First-principles data

Within r²SCAN with HSE06 band edges, the crystalline MoV/ZrO₂ interface, with 2 interfacial O atoms per nm² (remark: a learned potential made the glass; doubtful) is found to have a p-type Schottky barrier height of 4.044 eV. the cubic Rh₂P(110)/cubic MgAl₂O₄(110) interface was studied in r²SCAN+rVV10, where its shortest film–substrate distance equals 2.22 Å and its dipole potential step across the interface equals 0.53 eV.